Q: What does PBE give for HfZrS₃O in Amm2, no. 38 (remark: doubtful: the cell and its end members may not have kept one structure)?
A: The energy of mixing from HfZrO4 and HfZrS4 in the Cmmm structure is 57.73 meV/atom.